{"formula": "amorphous In-Ga-Zn-O (In:Ga:Zn = 10:1:1)", "case": "O atom (bonded to 3 In and 1 Zn; 3.85 Å from the defect) at interstitial H (charge -1; as H on metal; nearest metals In at 1.7 Å, In at 2.0 Å, In at 3.1 Å, In at 3.5 Å and Ga at 3.7 Å)", "xc": "HSE06 on r2SCAN geometries", "remark": "such values missed their lab check; a learned potential made the glass; usually not the lowest form at this charge", "¹⁷O quadrupole coupling constant (C_Q) [MHz]": 2.00}
{"formula": "amorphous In-Zn oxide (In:Zn = 2:1)", "case": "O atom (bonded to 1 In and 3 Zn; 3.53 Å from the defect) at interstitial H (charge +1; as a hydroxyl; nearest metals Zn at 2.4 Å, Zn at 2.5 Å, In at 2.6 Å, Zn at 2.6 Å and Zn at 3.0 Å)", "xc": "LAK on r2SCAN geometries", "remark": "such values missed their lab check; a learned potential made the glass", "¹⁷O quadrupole coupling constant (C_Q) [MHz]": 1.74}
{"formula": "P-4m2 InAlP2 with 6.8×10²⁰ Si atoms/cm³ occupying 6.25% of the Al positions", "case": "chemically ordered alloy, periodic neutral impurities, r2SCAN lattice of the undoped host, spin-orbit coupling neglected", "xc": "LAK on r2SCAN geometries", "remark": "the same calculation in HSE06 missed its lab check", "computed carrier-induced bandgap shift at matched electron density (undoped host, uniform neutralising background) [eV]": 0.001}
{"formula": "beta-Si3N4", "case": "substitutional Bi on the Si site (BiSi), charge -2, spin 1/2, about Cs symmetry, nucleus: Si with 4 N at 1.67 to 1.77 Å, 2.92 Å from the atom with the most spin, mean of 2 alike", "xc": "PBEsol on HSE06 geometries", "remark": "the isotropic part lacks core polarization", "²⁹Si Fermi contact term [MHz]": -12.6, "A_dip(²⁹Si) (A∥ = A_iso + 2A_dip) [MHz]": -0.93}
{"formula": "non-crystalline Ga-Zn oxide of metal composition Ga:Zn = 1:5", "case": "O atom (bonded to 1 Ga and 3 Zn; 3.78 Å from the defect) at an O vacancy holding one H (charge -1; as H on metal; the missing O was bonded to 1 Ga and 3 Zn; nearest metals Zn at 1.6 Å, Zn at 2.2 Å, Zn at 2.2 Å, Ga at 2.3 Å and Zn at 3.3 Å)", "xc": "HSE06 on r2SCAN geometries", "remark": "such values missed their lab check; a learned potential made the glass; it may ionize in a larger cell; metals trap two of the electrons, and in HSE06 such forms are almost never as stable as charge +1", "¹⁷O quadrupole coupling constant (C_Q) [MHz]": 2.01}
{"formula": "P-4m2 Si3Ge with 7.5×10²⁰ Be atoms/cm³ occupying 2.08% of the Si positions", "case": "chemically ordered alloy, neutral supercell dopants, site coordinated by 2 Si + 2 Ge, host r2SCAN lattice constants, mm2 site symmetry, SOC neglected", "xc": "TASK on r2SCAN geometries", "remark": "the same calculation in HSE06 missed its lab check; another form is close in energy, and other methods may prefer it", "computed bandgap shift of the undoped host with the same number of holes and a uniform compensating background [eV]": 0.034, "optical effective mass of the undoped host with the same number of holes in a jellium background [m0]": 0.346, "ħω_p (unscreened, undoped host with jellium background, equal hole density) [eV]": 2.45}
{"formula": "ordinary-density a-SiO2 constructed with a bond-switching algorithm", "case": "one Xe atom", "xc": "transition-state theory on r2SCAN+rVV10", "remark": "not checked against measurements; the glass is a bond-switching model; uncertain by an order of magnitude or more; a real film may be far more permeable", "log₁₀[P/(mol m⁻¹ s⁻¹ Pa⁻¹)] for the dilute gas at 25 °C, 5-cell median": -56.7, "log₁₀[P/(mol m⁻¹ s⁻¹ Pa⁻¹)] for the dilute gas at 200 °C, 5-cell median": -41.1, "log₁₀[P/(mol m⁻¹ s⁻¹ Pa⁻¹)] for the dilute gas at 400 °C, 5-cell median": -33.2, "log₁₀[P/(mol m⁻¹ s⁻¹ Pa⁻¹)] for the dilute gas at 900 °C, 5-cell median": -25.1}
{"formula": "gaseous Zn(OH)(hfac)", "case": "name: (hexafluoroacetylacetonato)(hydroxo)zinc", "xc": "binary-encounter-Bethe (BEB) theory on G0W0 levels//ωB97X-D3(BJ)", "remark": "this method missed its lab check", "peak value of the total electron ionisation cross-section Q_ion [Å²]": 21.9}